First-principles data

According to r2SCAN with HSE06 band edges, a Ba vacancy defect (Vac_{Ba}) in Ba2Ga6O11 in Pnnm (4g (0.03, 0.15, 0)) (remark: further charges may be stable) has an emission bandwidth at 300 K for electron capture by a center of charge -1 of 0.67 eV. At the HSE06 hybrid DFT level, a (010)-oriented NH4Sn(SO4)F surface in P21/c (outermost layer H, subsurface N, from the bulk band edges) shows an EA of 0.8 eV. According to r2SCAN with HSE06 band edges, antisite Al on the Se sublattice (Al_{Se}) in chalcopyrite AgAlSe2 has a number of singly occupied orbitals in the +3 charge state of 0.00, a number of singly occupied orbitals in the +1 charge state of 0.00, a number of singly occupied orbitals in the 0 charge state of 1 and a number of singly occupied orbitals in the -1 charge state of 0.00. At the r2SCAN meta-GGA level, a (011)-oriented weberite-type Y3TaO7 surface in C2221 (outermost layer 2 O, subsurface O) shows a γ_surf of 1.0 J m-2. At the r2SCAN+rVV10 with HSE06 band edges level, a F atom occupying a Se lattice site (F_{Se}) in Sr2Si2Se5 in P21/c (crystallographic site 4e at (0.33, 0.51, 0.29), synthesis conditions most favoring the defect) shows a defect formation energy at the valence band maximum (q = +1) of -0.33 eV and a defect formation energy at the valence band maximum (q = -1) of 3.68 eV. According to r2SCAN meta-GGA, a neutral Al vacancy defect (Vac_{Al}) in ScAl7N8 in Cm (4b position, fractional coordinates (0.34, 0.25, 0.17), aluminum-rich conditions) has a formation enthalpy of 9.3 eV. According to r2SCAN+rVV10, a (100)-oriented Ag(AsF6)2 surface in P-1 (outermost layer F, subsurface 2 F) has a sphere-integrated magnetic moment of the topmost silver atoms of 0.59 μB. At the HSE06 hybrid DFT level, a N vacancy defect (Vac_{N}) in Hf2ON2 in P1 (at (0.98, 0.2, 0.92), Wyckoff 1a) (remark: further charges may be stable) shows a triple donor level (3+/2+) above Ev of 1.31 eV, a triple donor level (3+/2+) below Ec of 1.86 eV, a double donor level (2+/+) above Ev of 1.88 eV and a double donor level (2+/+) below Ec of 1.28 eV. According to r2SCAN meta-GGA, a neutral B vacancy defect (Vac_{B}) in BaBAsO5 in P3121 (under boron-rich conditions) has a formation energy before geometry optimization of 11.74 eV and a net moment change of 1 μB. At the r2SCAN with HSE06 band edges level, a Zr vacancy defect (Vac_{Zr}) in Ba2Zr7O16 in R-3 (site (0.0, 0.37, 0.88), multiplicity 18, Wyckoff letter f) shows a number of singly occupied orbitals in the +4 charge state of 0.00, a number of singly occupied orbitals in the +3 charge state of 1, a number of singly occupied orbitals in the +2 charge state of 0.00, a number of singly occupied orbitals in the 0 charge state of 2, a number of singly occupied orbitals in the -1 charge state of 1 and a number of singly occupied orbitals in the -2 charge state of 0.00. At the r2SCAN meta-GGA level, a (111)-oriented HfZrO4 surface in P4/nbm (outermost layer O, subsurface 2 O) shows a perpendicular relaxation of the outermost oxygen atoms away from the slab's central plane of -0.01 angstrom. At the r2SCAN with HSE06 band edges level, a Cr atom occupying a Cd lattice site (Cr_{Cd}) in CsRb2CdH5 in I4/mcm shows an E_ZPL (hole capture, initial charge -1) of 2.49 eV, an E_rel (h⁺ capture at q = -1) of 0.99 eV, an average vibrational quantum for hole capture by a center of charge -1 of 72 meV, a classical barrier height Eb for nonradiative h⁺ capture at q = -1 of 0.57 eV, a luminescence band maximum for radiative capture of a hole by the defect with charge -1 of 1.50 eV and an emission FWHM at 300 K for hole capture in charge state -1 of 0.67 eV. According to r2SCAN with HSE06 band edges, a N atom occupying an O lattice site (N_{O}) in Sr2LaGaO5 in Fmmm (defect at 16m (0, 0.15, 0.15), formation energy minimized over allowed chemical potentials) has a ΔHf (EF = E_VBM + Eg/2) of 1.31 eV. According to r2SCAN meta-GGA, Cu at infinite dilution in MgPd2Sb in Fm-3m (remark: it replaces Mg) has a dissolution enthalpy under solute-saturated conditions of 0.21 eV and a volume change ΔV of -5.3 Å³ per solute atom. According to r2SCAN meta-GGA, the (0001) surface of LaZn5 in P6/mmm (ending in 3 Zn over LaZn2) has a workfunction of 4.7 eV. According to r2SCAN meta-GGA, a neutral Sc vacancy defect (Vac_{Sc}) in ScFe6Sn6 in P6/mmm (under scandium-rich conditions) has a formation enthalpy of 1.6 eV. At the r2SCAN meta-GGA level, Hf2Nb2C3 in C2/m shows a volume per atom of 13 Å³ per atom. According to PBE0, Ge on Ga's site next to S on O's site in β-Ga2O3 in C2/m (remark: Ge_Ga–S_O(+5) may not be converged; the host may rearrange around Ge_Ga–S_O(+5); S_O(+4) may not be converged; the host may rearrange around S_O(+4)) has an E_bind for Ge_{Ga}^{•} + S_{O}^{••••} → (Ge_{Ga}-S_{O})^{•••••} (positive means attraction) of -1.63 eV. At the HSE06 hybrid DFT level, the Mg–B complex (Mg_{Si}–B_{C}) in 4H-SiC (remark: B_C–Mg_Si(+3) can rearrange into a lower defect; B_C–Mg_Si can rearrange into a lower defect) shows an E_bind for B_{C}^{•} + Mg_{Si}^{•} + h⁺ → (B_{C}-Mg_{Si})^{•••} (positive means attraction) of 3.13 eV. According to r2SCAN+U, a (103)-oriented Ti2O3 surface in Immm (outermost layer TiO, subsurface O, from the bulk band edges) has an ionization energy of 3.0 eV. At the r2SCAN meta-GGA level, a (210)-oriented Mg3SbN surface in Pm-3m (outermost layer a half layer of MgSb, subsurface Mg2N) shows a perpendicular relaxation of the outermost magnesium atoms away from the slab's central plane of -0.34 angstrom and a perpendicular relaxation of the outermost antimony atoms away from the slab's central plane of 0.08 angstrom. According to r2SCAN with HSE06 band edges, Mn on Zn's site in Ba2ZnSi2O7 in C2/c (remark: further charges may be stable) has a zero-phonon line for electron capture in charge state +1 of 3.68 eV, a Franck-Condon shift dFC for capture of an electron by a center of charge +1 of 1.57 eV, a ⟨ħω⟩ (e⁻ capture, initial q = +1) of 78 meV, a lower bound on the Huang–Rhys factor S for electron capture in charge state +1 of 20.1, a classical activation energy for non-radiative electron capture by a centre of charge +1 of 0.71 eV and a photoluminescence peak energy for radiative recombination of a conduction-band electron with the defect in charge state +1 of 2.11 eV. At the r2SCAN meta-GGA level, Bi2B8O15 in P-1 shows a distance to the convex hull of 10 meV/atom, a cohesive energy of the solid of 6.21 eV/atom, a volumetric mass density of 4.11 g cm⁻³ and a formation energy per atom including spin-orbit coupling of -2.305 eV/atom. According to r2SCAN meta-GGA, a neutral Mg vacancy in corundum-type Mg4Ta2O9 in P-3c1 (site 4d at 1/3 2/3 0.31, Mg-rich) has a formation energy before geometry optimization of 10.18 eV and a net moment change of 2 μB.